According to HSE06, HgPd₂F₆ (#146) has an energy of formation of -1.36 eV/atom.
According to r2SCAN, Ba₅Te₃F₄ (#123) has an energy of formation of -3.13 eV/atom.
According to r2SCAN, Ag₅Pb₂O₆ (#143) has an energy of formation of -0.46 eV/atom.
At the r2SCAN level, YbUO₂N (#62) shows an energy of formation of -2.86 eV/atom.
According to r²SCAN+U, Na₂CrH₂F₈ (#12) has an energy of formation of -2.54 eV/atom.
According to r2SCAN, TmScTeS₂ (#59) has an energy of formation of -2.03 eV/atom.
According to r2SCAN, KCr2O4 (P2/m) has an energy of formation of -2.23 eV/atom.
At the PBE level, half-Heusler ScAuSn (F-43m) shows an energy of formation of -0.77 eV/atom.
According to r²SCAN+rVV10, Tl₂MgSe₂ (#164) has an energy of formation of -0.81 eV/atom.
At the r2SCAN level, Fe₂CuSi (#216) shows an energy of formation of -0.07 eV/atom.
According to r2SCAN, VWC2 (P63/mmc) has an energy of formation of -0.36 eV/atom.
At the r²SCAN+U level, ZnCoMnO₄ (#74) shows an energy of formation of -1.67 eV/atom.
At the r2SCAN level, Li₇CuF₉ (#1) shows an energy of formation of -2.90 eV/atom.
At the r²SCAN+rVV10 level, Sc₈C₃N₂H₄Cl₂ (#10) (non-spin-polarized) shows an energy of formation of -1.35 eV/atom.
At the r2SCAN level, LuZn₂ (#227) shows an energy of formation of -0.36 eV/atom.
At the r2SCAN level, CuScSnSe3 (Cmcm) shows an energy of formation of -0.97 eV/atom.
At the r2SCAN level, LiBa2CuN2 (P42/mnm) shows an energy of formation of -0.49 eV/atom.
According to PBE, RhPSe (#29) has an energy of formation of -0.67 eV/atom.
According to r2SCAN, Rh₄Pt₄Sb (#65) has an energy of formation of -0.10 eV/atom.
At the r²SCAN+U level, Rb2Y2FeO5 (P1) shows an energy of formation of -2.69 eV/atom.
According to r2SCAN, Li₃CaMg₂N₃ (#160) has an energy of formation of -0.70 eV/atom.
According to r²SCAN+rVV10, CsReCl4 (C2/c) has an energy of formation of -1.23 eV/atom.
At the r²SCAN+U level, MgMn₂Fe₃O₈ (#8) shows an energy of formation of -1.98 eV/atom.
At the PBE0 level, post-perovskite MgGeO3 (Cmcm) shows an energy of formation of -2.08 eV/atom. When MgGeO3 (phase not stated) is measured, the formation enthalpy is -1208.3 kJ/mol (298 K).
At the r2SCAN level, ZrH (P42/m) shows an energy of formation of -0.42 eV/atom.
According to r2SCAN, VMnSb (#129) has an energy of formation of -0.18 eV/atom.
According to rev-vdW-DF2, LiAgBr₄ (#15) has an energy of formation of -0.62 eV/atom.
At the r²SCAN+rVV10 level, CuGaGeTe₄ (#82) shows an energy of formation of -0.21 eV/atom.
At the r2SCAN level, Mn₆AlB₂ (#140) shows an energy of formation of -0.11 eV/atom.
At the r2SCAN level, BiNi₉TeS₈ (#123) shows an energy of formation of -0.40 eV/atom.
At the r2SCAN level, NaLu2HF6 (Cm) shows an energy of formation of -3.54 eV/atom.
At the r²SCAN+rVV10 level, FeGa₂Se₄ (#112) shows an energy of formation of -0.59 eV/atom.